Computed values

Crystal & Method & Remark & Result \\
\hline
amorphous Ge23Sb21S30Se26 & r²SCAN+rVV10 & a learned potential made the glass & density ρ 4.271 g cm⁻³; modulus of elasticity in tension 22.1 GPa; average CN 2.71; average bond length d$_{avg}$ 2.456 Å; formation energy relative to the pure elements -0.186 eV per atom \\
Ni–Ta–B metallic glass (50 at.% Ni, 17 at.% Ta and 33 at.% B) & DFT-r2SCAN & a learned potential made the glass & density ρ 10.37 g cm⁻³; average CN 11.4; average bond length d$_{avg}$ 2.414 Å; formation energy relative to the pure elements -0.240 eV per atom \\
a-Ag–As–Se (18 at.% Ag, 20 at.% As and 62 at.% Se) & r²SCAN+rVV10 & a learned potential made the glass & density ρ 5.422 g cm⁻³; modulus of elasticity in tension 24.9 GPa; average CN 3.15; average bond length d$_{avg}$ 2.563 Å; formation energy relative to the pure elements -0.00623 eV per atom \\
a-Mo–W–Ti–B (38 at.% Mo, 12 at.% W, 10 at.% Ti and 40 at.% B) & DFT-r2SCAN & a learned potential made the glass & density ρ 9.326 g cm⁻³; average CN 11.4; average bond length d$_{avg}$ 2.575 Å; formation energy relative to the pure elements -0.151 eV per atom \\
amorphous Ge36Te64 & r²SCAN+rVV10 & a learned potential made the glass & density ρ 5.404 g cm⁻³; modulus of elasticity in tension 23.5 GPa; average CN 2.76; average bond length d$_{avg}$ 2.681 Å; formation energy relative to the pure elements 0.0584 eV per atom \\
W–Ir–Si metallic glass (52 at.% W, 27 at.% Ir and 21 at.% Si) & DFT-r2SCAN & a learned potential made the glass & density ρ 16.84 g cm⁻³; average CN 12.2; average bond length d$_{avg}$ 2.774 Å; formation energy relative to the pure elements -0.0280 eV per atom \\
a-BiNbO$_x$ (Bi:Nb = 66:34) & r²SCAN+rVV10 & a learned potential made the glass & density ρ 7.197 g cm⁻³; modulus of elasticity in tension 51.6 GPa; average cation coordination 5.58; average bond length d$_{avg}$ 2.205 Å; formation energy relative to the pure elements -1.99 eV per atom \\
W–B metallic glass (61 at.% W and 39 at.% B) & DFT-r2SCAN & a learned potential made the glass & density ρ 15.79 g cm⁻³; average CN 11.3; average bond length d$_{avg}$ 2.586 Å; formation energy relative to the pure elements 0.0261 eV per atom \\
Fe–Co–B metallic glass (53 at.% Fe, 30 at.% Co and 17 at.% B) & DFT-r2SCAN & a learned potential made the glass & density ρ 7.731 g cm⁻³; average CN 12.3; average bond length d$_{avg}$ 2.472 Å; formation energy relative to the pure elements 0.0175 eV per atom \\
a-Ge–As–Se (31.5 at.% Ge, 24 at.% As and 44.5 at.% Se) & a learned potential & - & density ρ 4.455 g cm⁻³; number density 35.30 atoms/nm³; mean coordination number (MCN) 2.893 \\
a-AlMgO$_x$ (Al:Mg = 55:45) & a learned potential & - & density ρ 2.896 g cm⁻³; number density 85.94 atoms/nm³; mean coordination of the cations 4.501 \\
a-SiAlYCaO$_x$ (Si:Al:Y:Ca = 50:24:16:10) & r²SCAN+rVV10 & a learned potential made the glass & density ρ 3.048 g cm⁻³; modulus of elasticity in tension 85.4 GPa; average cation coordination 4.62; average bond length d$_{avg}$ 1.907 Å; formation energy relative to the pure elements -3.21 eV per atom \\
a-HfTiLaSiO$_x$ (Hf:Ti:La:Si = 42:35:18:5) & r²SCAN+rVV10 & a learned potential made the glass & density ρ 6.677 g cm⁻³; modulus of elasticity in tension 111 GPa; average cation coordination 6.16; average bond length d$_{avg}$ 2.132 Å; formation energy relative to the pure elements -3.57 eV per atom \\
amorphous Si57Al27Zn16 oxide & r²SCAN+rVV10 & a learned potential made the glass & density ρ 2.852 g cm⁻³; modulus of elasticity in tension 83.8 GPa; average cation coordination 4.05; average bond length d$_{avg}$ 1.730 Å; formation energy relative to the pure elements -2.84 eV per atom \\
a-As–Te–Se–S (19 at.% As, 13 at.% Te, 37 at.% Se and 31 at.% S) & r²SCAN+rVV10 & a learned potential made the glass & density ρ 3.972 g cm⁻³; modulus of elasticity in tension 14.7 GPa; average CN 2.24; average bond length d$_{avg}$ 2.380 Å; formation energy relative to the pure elements 0.0419 eV per atom \\
a-SiKLiO$_x$ (Si:K:Li = 67:28:5) & r²SCAN+rVV10 & a learned potential made the glass & density ρ 2.298 g cm⁻³; modulus of elasticity in tension 43.4 GPa; average cation coordination 4.76; average bond length d$_{avg}$ 2.144 Å; formation energy relative to the pure elements -2.83 eV per atom \\